{"formula": "Yb2HfTa2C5", "sg": "R-3m", "xc": "r²SCAN", "heat of formation [eV/atom]": -0.55}
{"formula": "CoAsTe", "sg": "P213, no. 198", "xc": "r2SCAN+rVV10", "heat of formation [eV/atom]": -0.23}
{"formula": "Ba3Sr4Ca2Mg6Cu6P12", "sg": "P-3", "xc": "HSE06", "heat of formation [eV/atom]": -0.97}
{"formula": "Mo3SClF23", "sg": "I4mm", "xc": "optB86b-vdW", "heat of formation [eV/atom]": -2.31}
{"formula": "La2SnTe2", "sg": "P4/nmm, no. 129", "xc": "r²SCAN", "heat of formation [eV/atom]": -1.52}
{"formula": "La4Cu3Si3Br", "sg": "P-6m2, no. 187", "xc": "r²SCAN", "heat of formation [eV/atom]": -0.88}
{"formula": "orthorhombic CaMoO3", "case": "NSP calculation", "lab value": "CaMoO3 (Pnma): formation enthalpy -299.4 kcal/mol (298 K)", "xc": "r²SCAN", "heat of formation [eV/atom]": -2.57}
{"formula": "BaAc2O4", "sg": "R-3m, no. 166", "xc": "r2SCAN+rVV10", "heat of formation [eV/atom]": -3.41}
{"formula": "Bi4ZnW3O16", "sg": "Ccc2, no. 37", "xc": "r²SCAN", "heat of formation [eV/atom]": -1.90}
{"formula": "Pt", "sg": "Im-3m", "xc": "r²SCAN", "heat of formation [eV/atom]": 0.10}
{"formula": "La2Th", "sg": "R-3m", "case": "no spin", "xc": "r2SCAN+rVV10", "heat of formation [eV/atom]": 0.01}
{"formula": "Au7Hg", "sg": "I4/mmm, no. 139", "xc": "revTPSS", "heat of formation [eV/atom]": 0.00}
{"formula": "Hf6BiN2", "sg": "C2221, no. 20", "xc": "r²SCAN", "heat of formation [eV/atom]": -0.98}
{"formula": "KTh2(PO4)3", "sg": "C2/c, no. 15", "xc": "r²SCAN", "heat of formation [eV/atom]": -3.14}
{"formula": "Mg2OTe", "sg": "P4/nmm, no. 129", "xc": "r²SCAN", "heat of formation [eV/atom]": -1.87}
{"formula": "Hf2Zr3Ge5", "sg": "Cmcm", "xc": "r²SCAN", "heat of formation [eV/atom]": -0.79}